[hybrid DFT (HSE06)] Zn₃Hg₂MgS₆ in P3m1, external pressure of 2 GPa (remark: without LO-TO splitting): highest zone-center phonon = 400 cm⁻¹
[DFT (LDA)] Al₄Ru₅Ti in P4/mmm (remark: doubtful: it includes the strain energy of another functional's geometry): formation energy = -0.6 eV per atom
[DFT (r2SCAN)] LiHf4InC2 in P-6m2: density of states within about 0.2 eV of the Fermi level = 0.496 states/eV per atom
[DFT (r2SCAN)] AuPt₂Mg₃ in P4/mmm, biaxially strained by +0.75% in the (110) plane: lowest optical phonon at the zone centre (negative if imaginary) = 57.28 cm⁻¹
[DFT (PBEsol)] In₄Ca₂SiGe₃ in Cm: longitudinal speed of sound in a polycrystal = 4.016 km/s, transverse speed of sound in a polycrystal = 2.243 km/s, elastic Debye temperature = 257.0 K
[hybrid DFT (HSE06)] AlGa₄N₂As₃ in R3m: calculated band gap = 0.0 eV
[PET-OMAD-S (machine-learned potential)] Al₃GaPAs₃ in Cm, -1.5% (010) biaxial strain, out-of-plane dimension fixed: energy relative to the unstrained cell = 5.437 meV/atom, mean in-plane stress, positive in tension = -2.697 GPa
[mBEEF] TaGaO₄ in F-43m: volume = 25 Å³ per atom
[DFT (PBEsol)] Al₆InSb₃As₄ in C2/m, external pressure of 8 GPa: calculated band gap = 0.0 eV
[DFT (r2SCAN)] CrRb₂F₅ in P4/mmm, biaxially strained by +3% in the (001) plane: magnetic moment = 0.0 μB per atom
[DFT (r2SCAN)] Mg2CdZnO4 in R-3m, +2% uniaxial strain along [0001]: volume = 10 Å³ per atom
[MS1] monoclinic GeAs (remark: doubtful: it includes the strain energy of another functional's geometry): formation energy = 0.0 eV per atom